DFT results

Crystal; Method; Result
SmRh(111) [Pm3̄m]/AlSb(111)B [F4̄3m], fit 2; r2SCAN+rVV10; "shortest distance across 2.37 Å; interface dipole -1.42 eV"
LiBr(100) [Fm3̄m]/La₂GeI₂(0001) [R3̄m]; r2SCAN+rVV10; "work of separation 0.202 J/m²; shortest distance across 3.51 Å; interface dipole 0.290 eV"